Computed values

| compound | case | method | remark | Arrhenius desorption energy E$_{des}$ of the gaseous product, T = 250 °C [eV] | log10 of the rate coefficient for desorption of the gaseous product in s⁻¹ at 250 °C |
|---|---|---|---|---|---|
| a-SiO$_2$ with a surface OH coverage of 4.1 per nm² | reaction O-H* + Ir(acac)3 → O-Ir(acac)2* + Hacac (Ir(acac)3 = tris(acetylacetonato)iridium) at a full inhibitor layer of (dimethylamino)trimethylsilane (bound by SiMe3(NMe2) + H* → SiC3H9* + C2H7N; 2.8 per nm²), less one molecule per cell,, A = 1.45 nm², P = 10 Pa | transition-state theory on optB88-vdW//r2SCAN+rVV10 | not checked against measurements; one patch of a glass that a learned potential made; the slab has a lower form; with estimated vibrations | 0.96 | 8.6 |
| amorphous Si$_3$N$_4$ film surface with NH$_2$ and NH site densities of 4.3 and 4.3 nm⁻², respectively | reaction N-H* + SiMe3(NHSiMe3) → N-SiMe3* + SiMe3(NH2) (SiMe3(NHSiMe3) = hexamethyldisilazane), A = 1.16 nm², P = 10 Pa | transition-state theory on HSE06-D3(BJ)//r2SCAN+rVV10 | not checked against measurements; its edge-sharing tetrahedra may be unusually reactive; one patch of a glass that a learned potential made; the slab has a lower form | 0.82 | 10.4 |